First-principles data

At the r²SCAN level, Mg8AuGa2 [Immm] shows a reflectance (λ = 450 nm) of 75 %, a reflectance (λ = 550 nm) of 74 %, a reflectance (λ = 633 nm) of 72 % and a reflectance (λ = 650 nm) of 72 %. According to r²SCAN, Ir2ThGe2 [No. 129] has a reflectance (λ = 450 nm) of 48 %, a reflectance (λ = 550 nm) of 43 %, a reflectance (λ = 633 nm) of 48 % and a reflectance (λ = 650 nm) of 48 %. According to r²SCAN, ZrHf3As4 [No. 156] has a reflectance (λ = 450 nm) of 38 %, a reflectance (λ = 550 nm) of 49 %, a reflectance (λ = 633 nm) of 54 % and a reflectance (λ = 650 nm) of 54 %. At the r²SCAN level, Hf4TaN4 [I4/m] shows a reflectance (λ = 450 nm) of 56 %, a reflectance (λ = 550 nm) of 62 %, a reflectance (λ = 633 nm) of 60 % and a reflectance (λ = 650 nm) of 60 %. According to r²SCAN, MoNbHf [No. 74] has a reflectance (λ = 450 nm) of 63 %, a reflectance (λ = 550 nm) of 65 %, a reflectance (λ = 633 nm) of 62 % and a reflectance (λ = 650 nm) of 62 %. According to r²SCAN, Rh3Sb [No. 194] has a reflectance (λ = 450 nm) of 58 %, a reflectance (λ = 550 nm) of 67 %, a reflectance (λ = 633 nm) of 65 % and a reflectance (λ = 650 nm) of 64 %. At the r²SCAN level, ZnAuAg6Ba2 [No. 12] shows a reflectance (λ = 450 nm) of 58 %, a reflectance (λ = 550 nm) of 65 %, a reflectance (λ = 633 nm) of 67 % and a reflectance (λ = 650 nm) of 68 %. At the r²SCAN level, La6Au5In [Immm] shows a reflectance (λ = 450 nm) of 52 %, a reflectance (λ = 550 nm) of 62 %, a reflectance (λ = 633 nm) of 60 % and a reflectance (λ = 650 nm) of 60 %. At the r²SCAN level, Ag3Cu5 [No. 123] shows a reflectance (λ = 450 nm) of 65 %, a reflectance (λ = 550 nm) of 71 %, a reflectance (λ = 633 nm) of 81 % and a reflectance (λ = 650 nm) of 83 %. At the r²SCAN level, ScYLa2S4 [No. 10] shows a reflectance (λ = 450 nm) of 20 %, a reflectance (λ = 550 nm) of 44 %, a reflectance (λ = 633 nm) of 69 % and a reflectance (λ = 650 nm) of 73 %. According to r²SCAN, Zn3Ag4La2 [No. 69] has a reflectance (λ = 450 nm) of 57 %, a reflectance (λ = 550 nm) of 62 %, a reflectance (λ = 633 nm) of 63 % and a reflectance (λ = 650 nm) of 62 %. At the r²SCAN level, ZnPtPdSr2 [No. 44] shows a reflectance (λ = 450 nm) of 41 %, a reflectance (λ = 550 nm) of 46 %, a reflectance (λ = 633 nm) of 43 % and a reflectance (λ = 650 nm) of 46 %. According to r²SCAN, PdZr6Sb2 [No. 189] has a reflectance (λ = 450 nm) of 49 %, a reflectance (λ = 550 nm) of 54 %, a reflectance (λ = 633 nm) of 53 % and a reflectance (λ = 650 nm) of 53 %. At the r²SCAN level, Ti2Ni2Pd2InAl [P-4m2] shows a reflectance (λ = 450 nm) of 49 %, a reflectance (λ = 550 nm) of 48 %, a reflectance (λ = 633 nm) of 47 % and a reflectance (λ = 650 nm) of 46 %. At the r²SCAN level, InRh3Y4 [No. 123] shows a reflectance (λ = 450 nm) of 40 %, a reflectance (λ = 550 nm) of 37 %, a reflectance (λ = 633 nm) of 43 % and a reflectance (λ = 650 nm) of 46 %. At the r²SCAN level, Au3PtHf2 [No. 99] shows a reflectance (λ = 450 nm) of 50 %, a reflectance (λ = 550 nm) of 46 %, a reflectance (λ = 633 nm) of 42 % and a reflectance (λ = 650 nm) of 42 %.